DFT results

Al<sub>2</sub>In<sub>2</sub>N<sub>3</sub>As (Pm, monoclinic), -3% biaxial (001) strain at constant perpendicular cell length; PET-MAD-S 1.6 (machine-learned potential); lowest zone-center optical phonon frequency (negative if imaginary): 61.83 cm⁻¹
Ni<sub>3</sub>Ti<sub>2</sub> (C2/m, monoclinic); GGA-PBEsol; lowest zone-center optical phonon frequency (negative if imaginary): 154.9 cm⁻¹; electron-phonon interaction constant lambda: 0.479; electron MFP at room temperature: 2.485 nm
Ba<sub>2</sub>SiS<sub>4</sub> (P2<sub>1</sub>/m, monoclinic), at the lattice parameters of Sr<sub>2</sub>SiS<sub>4</sub>; r²SCAN; lowest zone-center optical phonon frequency (negative if imaginary): 64.95 cm⁻¹
TaMo<sub>2</sub>TiSi<sub>4</sub> (Pmm2, orthorhombic), -3% [010] uniaxial strain; r²SCAN; lowest zone-center optical phonon frequency (negative if imaginary): -37.74 cm⁻¹
TaSe<sub>2</sub> (R-3m, rhombohedral); optB88-vdW; lowest zone-center optical phonon frequency (negative if imaginary): 142.5 cm⁻¹
ZrTiSeTe<sub>3</sub> (P3m1, trigonal); rVV10; lowest zone-center optical phonon frequency (negative if imaginary): 16.68 cm⁻¹
Sc2TiMnAu8 (I4/mmm); PET-OMat-S (machine-learned potential); lowest zone-center optical phonon frequency (negative if imaginary): 45.44 cm⁻¹
Ca3Be2Cu2As4 (P-3m1); GGA-PBEsol; lowest zone-center optical phonon frequency (negative if imaginary): 52.23 cm⁻¹
CaRuCuSi2 (I-4m2); HSE; lowest zone-center optical phonon frequency (negative if imaginary): 158.1 cm⁻¹
2H-TaS<sub>2</sub>, (0001) plane strained biaxially by +3%; r2SCAN+D3(BJ); lowest zone-center optical phonon frequency (negative if imaginary): 25.55 cm⁻¹
ZrRuCoP2 (I-4m2); GGA-PBEsol; lowest zone-center optical phonon frequency (negative if imaginary): 114.8 cm⁻¹; phonon resistivity ρ<sub>ph</sub> perpendicular to c at room temperature: 36.94 μΩ·cm; phonon resistivity ρ<sub>ph</sub> parallel to c at room temperature: 16.58 μΩ·cm; electron-phonon interaction constant lambda: 0.482; electron MFP at room temperature: 4.965 nm
PbGaZn<sub>2</sub>Li (I-4m2, tetragonal), at the lattice parameters of LiZn<sub>2</sub>GaAl; PET-MAD-S 1.6 (machine-learned potential); lowest zone-center optical phonon frequency (negative if imaginary): 49.54 cm⁻¹